We ran r2SCAN meta-GGA on the (100) surface of Pd3Zn2O8 [C2/m] (9.4 Å film) and found that its VBM depth below vacuum is 7.1 eV.
We ran PBEsol+DMFT on S substituting for O (site 1 of 2) in Ni2InTaO6 [R3] (1 in 24) and found that its largest persistent d-electron local moment in the paramagnet is 1.886 Bohr magnetons and its largest instantaneous d-shell magnetic moment is 1.920 Bohr magnetons.
We ran r2SCAN meta-GGA on the (11-20) facet of Cs2AgAuTe2 [P-6m2, hexagonal] (4.7 Å film) and found that its calculated direct band gap is 2.222 eV.
We ran HSE06 hybrid DFT on a neutral He interstitial in Ta4CoSi [P4/mcc] (24-atom cell, from the pure elements) (remark: doubtful: it includes the strain energy of another functional's geometry) and found that its E_form is 4.0 eV.
We ran HSE06 hybrid DFT on W4Ir4MnCo7 [Pm, monoclinic] (middle pair) (remark: doubtful: it includes the strain energy of another functional's geometry) and found that its pair binding energy (negative = bound) is 0.232 eV.
When a neutral Pd-site vacancy in LiLuPdGe [F-43m, cubic] (32-atom cell, from the pure elements) is calculated with r2SCAN meta-GGA, the E_form is 1.9 eV.
When ordered Mg0.5Zn0.5SiSbAs [C2, monoclinic] is calculated with PET-OMAD-S (machine-learned potential), the atomic volume is 25 Å³ per atom.
We ran PBEsol+D3 on GaS2 [P-1, triclinic] and found that its effective mass of electrons is 0.41 m_0.